DFT results

ωB97M-V/C-PCM//B3LYP-D4 predicts that the aqueous oxidation of the Ge-Si bond of GeH(SiH3)(OH)-SiH3 (a cluster model of SiGe) by H2SO5 (3 further explicit waters, etchant at 1 mol/L, its parts already together, one-step oxidation) (remark: this method missed its lab check; the change with temperature is unreliable; ωB97M-V's barriers for Ge and SiGe are far above those from measured etch rates) has a decadic logarithm of the Eyring–Polanyi rate per bond in s⁻¹ at 80 °C with the pre-formed etchant complex at 1 mol dm⁻³ of -1.3 and a decadic logarithm of the Eyring–Polanyi rate per bond in s⁻¹ at 130 °C with the pre-formed etchant complex at 1 mol dm⁻³ of -0.8.

LC-ωPBE-D3(BJ)/SMD//B3LYP-D4 predicts that the aqueous cleavage of the Si-O bond of Si(OH)F2-OSiH3 (a cluster model of SiO2) by H3PO4 (no further explicit waters, etchant at 1 mol/L, associative path) (remark: this method missed its lab check; the change with temperature is unreliable) has a decadic logarithm of the Eyring–Polanyi rate per bond in s⁻¹ at 80 °C with etchant at 1 mol dm⁻³ of 3.4 and a decadic logarithm of the Eyring–Polanyi rate per bond in s⁻¹ at 160 °C with etchant at 1 mol dm⁻³ of 3.5.

PBE0-D3(BJ)/SMD//B3LYP-D4 gives HF2⁻-driven scission of the Hf–O bond of Hf(OH)3–OY(OH)2(H2O), a cluster model of doped or mixed HfO2, in aqueous solution (plus 3 explicit H2O, etchant conc. 1 M, route beginning with attachment of the incoming group to the metal) (remark: this method missed its lab check; the change with temperature is unreliable; the metal has fewer neighbors than in many solids, so may react far more easily than its film; the metal may hold too few waters; ωB97M-V's barriers on metals are below measured ones; forms with a further bridge, which can be much lower, were left out) a decadic logarithm of the Eyring–Polanyi rate per bond in s⁻¹ at 80 °C with etchant at 1 mol dm⁻³ of 2.1.

LC-ωPBE-D3(BJ)/SMD//B3LYP-D4 gives the aqueous oxidation of the Si-Sb bond of SiH2(OH)-SbH2 (a cluster model of antimony-doped silicon) by H2O2 with NH3 (3 extra explicit H2O, preassociated etchant at 1 mol/L, multistep oxidation) (remark: this method missed its lab check; the change with temperature is unreliable) a decadic logarithm of the Eyring–Polanyi rate per bond in s⁻¹ at 80 °C with the pre-formed etchant complex at 1 mol dm⁻³ of 3.9.